compound & symmetry & system & functional & result \\
\hline
monoclinic ordered Ga0.8Al0.2Bi & Cm, monoclinic & - & DFT (PBEsol) & density of states within about 0.4 eV of the Fermi level 0.100 states/eV per atom \\
Cu & Fm-3m & (110) surface, 6.2 Å film & WC & density of states within about 0.2 eV of the Fermi level 0.273 states/eV per atom \\